Computed values

## TiPtSi [F4̄3m, cubic]
PBEsol on HSE06 bands+SOC results
one-third of the trace of the electron mobility tensor at 300 K: 238.6 cm² V⁻¹ s⁻¹
isotropically averaged hole mobility (T = 300 K): 64.92 cm² V⁻¹ s⁻¹

## ordered Ga₀.₅Al₀.₅P [P3m1, trigonal]
PBEsol on HSE06 bands+SOC results
one-third of the trace of the electron mobility tensor at 300 K: 420.8 cm² V⁻¹ s⁻¹
electron mobility perpendicular to the c axis at 300 K: 410.0 cm² V⁻¹ s⁻¹
electron mobility parallel to c at 300 K: 442.4 cm² V⁻¹ s⁻¹
electron mobility parallel to the applied stress at 300 K: 410.0 cm² V⁻¹ s⁻¹
average electron mobility perpendicular to the stress at 300 K: 426.2 cm² V⁻¹ s⁻¹
isotropically averaged hole mobility (T = 300 K): 169.7 cm² V⁻¹ s⁻¹

## Y₂GaAlN₄ [P3m1, trigonal]
PBEsol on HSE06 bands+SOC results
one-third of the trace of the electron mobility tensor at 300 K: 382.3 cm² V⁻¹ s⁻¹
electron mobility perpendicular to the c axis at 300 K: 475.5 cm² V⁻¹ s⁻¹
electron mobility parallel to c at 300 K: 196.1 cm² V⁻¹ s⁻¹

## luzonite-type In₀.₂₅Ga₀.₇₅N, [110] axis strained uniaxially by +1%
PBEsol on HSE06 bands+SOC results
one-third of the trace of the electron mobility tensor at 300 K: 2294 cm² V⁻¹ s⁻¹
electron mobility parallel to the applied stress at 300 K: 2336 cm² V⁻¹ s⁻¹
average electron mobility perpendicular to the stress at 300 K: 2274 cm² V⁻¹ s⁻¹
isotropically averaged hole mobility (T = 300 K): 63.84 cm² V⁻¹ s⁻¹
longitudinal hole mobility μh (along the stress, T = 300 K): 44.62 cm² V⁻¹ s⁻¹
mean transverse hole mobility μh (⊥ loading axis, T = 300 K): 73.44 cm² V⁻¹ s⁻¹

## GaAl₂N₃ [P3m1, trigonal], [0001] axis strained uniaxially by -1%
PBEsol on HSE06 bands+SOC results
one-third of the trace of the electron mobility tensor at 300 K: 515.3 cm² V⁻¹ s⁻¹
electron mobility parallel to the applied stress at 300 K: 504.9 cm² V⁻¹ s⁻¹
average electron mobility perpendicular to the stress at 300 K: 520.4 cm² V⁻¹ s⁻¹
isotropically averaged hole mobility (T = 300 K): 34.53 cm² V⁻¹ s⁻¹
longitudinal hole mobility μh (along the stress, T = 300 K): 3.016 cm² V⁻¹ s⁻¹
mean transverse hole mobility μh (⊥ loading axis, T = 300 K): 50.29 cm² V⁻¹ s⁻¹

## SrBeAsH [P3m1, trigonal]
PBEsol on HSE06 bands+SOC results
one-third of the trace of the electron mobility tensor at 300 K: 63.69 cm² V⁻¹ s⁻¹
electron mobility perpendicular to the c axis at 300 K: 77.07 cm² V⁻¹ s⁻¹
electron mobility parallel to c at 300 K: 36.94 cm² V⁻¹ s⁻¹
isotropically averaged hole mobility (T = 300 K): 97.27 cm² V⁻¹ s⁻¹
μh,ab (300 K): 112.9 cm² V⁻¹ s⁻¹
mobility of holes in the c direction at 300 K: 66.01 cm² V⁻¹ s⁻¹

## BeHgS₂ [P4̄m2, tetragonal]
PBEsol on HSE06 bands+SOC results
remark: doubtful
one-third of the trace of the electron mobility tensor at 300 K: 199.9 cm² V⁻¹ s⁻¹
electron mobility perpendicular to the c axis at 300 K: 189.3 cm² V⁻¹ s⁻¹
electron mobility parallel to c at 300 K: 221.2 cm² V⁻¹ s⁻¹
electron mobility parallel to the applied stress at 300 K: 221.2 cm² V⁻¹ s⁻¹
average electron mobility perpendicular to the stress at 300 K: 189.3 cm² V⁻¹ s⁻¹
isotropically averaged hole mobility (T = 300 K): 30.01 cm² V⁻¹ s⁻¹

## CdAlPS [R3m, rhombohedral]
PBEsol on HSE06 bands+SOC results
one-third of the trace of the electron mobility tensor at 300 K: 586.0 cm² V⁻¹ s⁻¹
electron mobility perpendicular to the c axis at 300 K: 516.7 cm² V⁻¹ s⁻¹
electron mobility parallel to c at 300 K: 724.5 cm² V⁻¹ s⁻¹
isotropically averaged hole mobility (T = 300 K): 60.76 cm² V⁻¹ s⁻¹
μh,ab (300 K): 75.71 cm² V⁻¹ s⁻¹
mobility of holes in the c direction at 300 K: 30.86 cm² V⁻¹ s⁻¹